r2SCAN+U+rVV10 shifted to the HSE06 gap run on CsNaFeBr4 (space group P-1) finished: refractive index at long wavelengths = 1.74, electronic permittivity = 3.02, refractive index at 589 nm = 1.77, birefringence at long wavelengths = 0.031, birefringence at 589 nm = 0.034, Abbe number = 30
r2SCAN+U+rVV10 shifted to the HSE06 gap run on K3CaMn2Cl9 (space group P-3m1) finished: refractive index at long wavelengths = 1.68, electronic permittivity = 2.83, refractive index at 589 nm = 1.71, birefringence at long wavelengths = 0.001, birefringence at 589 nm = 0.001, Abbe number = 42
r2SCAN shifted to the HSE06 gap run on Ca2LaTaN4 (space group Pmn2_1) finished: refractive index at long wavelengths = 2.31, electronic permittivity = 5.32, refractive index at 589 nm = 2.42, birefringence at long wavelengths = 0.050, birefringence at 589 nm = 0.070, Abbe number = 16
r2SCAN+rVV10 shifted to the HSE06 gap run on C7H6CuMo2N4O7 (space group P-1) finished: refractive index at long wavelengths = 2.08, electronic permittivity = 4.35, refractive index at 589 nm = 2.18, birefringence at long wavelengths = 0.375, birefringence at 589 nm = 0.461, Abbe number = 15